Compound  Symmetry  Functional  Heat of formation [eV per atom]
Na3AmSb2  P-3m1, trigonal  r2SCAN+rVV10  -0.67
Na3NdEr2S6  C2/m, monoclinic  r2SCAN  -2.12
Na5TiCl8  Cmmm, orthorhombic  r2SCAN+U+rVV10  -2.03
Ra2CdGe2O7  P-42_1m, tetragonal  r2SCAN  -2.25
TlCu2AsCl6  R-3, rhombohedral  r2SCAN+rVV10  -0.78
Mg6PdSb2  P-62m  r2SCAN  -0.43
NiCuAuZn  Pmmm  r2SCAN  -0.14
Cs2HfO3  Cmcm  r2SCAN  -2.70
ordered Rb0.5K0.5Se  P-62m, hexagonal  r2SCAN+rVV10  -1.09
Li3YBi2  P-3m1  r2SCAN  -0.81
PuSb4O12  Im-3  r2SCAN+U  -1.89
La2Au12Si7  P-3, trigonal  r2SCAN  -0.29
Mg2RhAu4  I4/mmm, tetragonal  r2SCAN  -0.40
Mg4Sn  Imma, orthorhombic  r2SCAN  -0.02
Sc4MgAgZn2  R-3m, rhombohedral  r2SCAN  -0.27
Ag5Zn2Ga2  P-1, triclinic  r2SCAN  0.02
Na3SbO3  I-43m  r2SCAN  -1.70
Fe7Ni3  C2/m, monoclinic  r2SCAN  -0.04
MgHf2Zr3N6  C2/m, monoclinic  r2SCAN  -1.84
UNp2Pu3N6  C2/m, monoclinic  r2SCAN  -1.59
NaCd2Zn2P3  R-3m, rhombohedral  r2SCAN  -0.34
ordered Hg0.25Cd0.75Se  Pmn2_1, orthorhombic  r2SCAN+rVV10  -0.60
Zr4Nb2Al3C3  C2/c, monoclinic  r2SCAN  -0.72
Ba2RhPtIn6  Immm, orthorhombic  r2SCAN  -0.53